Calculated properties

HfV₂C₂ in R3̄m by optB88-vdW => V/N 11.6 Å^3/atom
CsNa₂Sb in R3̄m by PET-MAD-S 1.6 (machine-learned potential) => lowest zone-centre optic mode frequency (negative when imaginary) 46.35 cm-1
CuAuSn in I4mm by HISS (remark: doubtful) => avg. Fermi velocity v_F 12.89 10⁵ m/s
VNO in P2₁/c, using the NbNO cell parameters by DFT-HSE06 => calculated E_g^dir 1.613 eV
PtCd in P4/nmm by optB88-vdW => formation energy per atom -0.19 eV/atom
Sc₆Ga₂O in Fm3̄m by TM => DOS near E_F (about ±0.2 eV) 1.037 states/eV per atom
alpha-O in C2/m, at 4.5 GPa by HSE06+D3(BJ) => maximum atom-resolved spin moment 0.830 Bohr magnetons
Ba2Ag2In in Immm by HSEsol => calculated E_g 0.00 eV